{"formula": "TaWCr2", "sg": "Fm-3m", "xc": "r2SCAN meta-GGA", "imaginary part of the interband dielectric function at 3 eV": 27, "imaginary part of the interband dielectric function at 5 eV": 16}